Computed values

CuInTeS [Cc] by r²SCAN+rVV10 => electron mass (at 2° from the normal to the bc plane) 0.084 m_e, electron mass (along b) 0.092 m_e, electron mass (at 2° from c) 0.10 m_e
orthorhombic SrZrNi₁₀ [#47] by r2SCAN => formation energy -0.12 eV/atom
monoclinic Hf₃Zr₂Bi₂ [#12] by r2SCAN => bulk modulus 103 GPa
AuCu3-type ScGa₃ by r2SCAN => interband ε2 (0.5 eV) 26, interband ε2 (0.75 eV) 12, interband ε2 (1 eV) 13, interband ε2 (1.25 eV) 28, interband ε2 (1.5 eV) 45, interband ε2 (2 eV) 38
tetragonal VWO₄ [#109] by GW (G₀W₀@HSE06) => calculated least direct gap 1.33 eV, distance between the two spins' valence tops 2.52 eV, distance between the two spins' conduction bottoms 0.51 eV, quasiparticle weight at valence top 0.78, quasiparticle weight at conduction bottom 0.78
Zr2NbRu5Si2 [P4/mbm] by r2SCAN => field gradient Vzz (Zr) -3.36 ×10²¹ V/m², field gradient's asymmetry (Zr) 1, quadrupole coupling size (Zr) 14.3 MHz, highest NQR line (Zr) 3.78 MHz, field gradient Vzz (Nb) -0.32 ×10²¹ V/m², field gradient's asymmetry (Nb) 0.00
tetragonal ordered Ba₀.₅Sr₀.₅MgBi₂ [#107] by r²SCAN+rVV10 => interband ε2 (3 eV) 15, interband ε2 (5 eV) 8.1
orthorhombic CsCu₃Sc₂S₅ [#63] by r2SCAN => volume 19.3 Å³/atom
trigonal Ca₃EuN₂I₂ [#156] by r2SCAN => magnetisation 0.44 T
Y3ScSe6 [R-3] by r²SCAN+rVV10 => mean Bader basin volume (Y) 15.8 Å³, mean Bader basin volume (Sc) 10.6 Å³, mean Bader basin volume (Se) 36.4 Å³
Na5YMo4O16 [I41/a] by r²SCAN with spin–orbit coupling => valence spin splitting 0.00 meV, valence spin splitting coefficient α 0.00 eV Å, conduction spin splitting 0.00 meV, conduction spin splitting coefficient α 0.00 eV Å
Ag2CdSiTe4 [I-42m] by r²SCAN+rVV10 => bulk modulus 48 GPa